{"formula": "MgCd2SSe2", "sg": "Imm2", "xc": "DFT (r2SCAN)", "elastic Debye temperature [K]": 214.3, "hole mass (harmonic mean over directions) [m_e]": 0.404}
{"formula": "vanadium chromium aluminum boride (VCr2AlB4)", "sg": "No. 47", "xc": "DFT (r2SCAN)", "elastic Debye temperature [K]": 1009}